Crystal, Space group, Case, Functional, Remark, Surface energy [J/m2]
Pd6Ge2As, P-62m, "(10-10) surface, 5.9 Å film", DFT (r2SCAN), -, 1.4
AlGeO3(11-20) surface, "P-31m, No. 162", 9.7 Å thin film, DFT (LDA), doubtful: it includes the strain energy of another functional's geometry, 1.6
Pt4NiAg, P4/mmm, "(110) surface, 3.9 Å film", DFT (LDA), doubtful: it includes the strain energy of another functional's geometry, 2.6
PtSc6Se2(10-10) surface, "P-62m, No. 189", 6.5 Å thin film, optB88-vdW, doubtful: it includes the strain energy of another functional's geometry, 0.9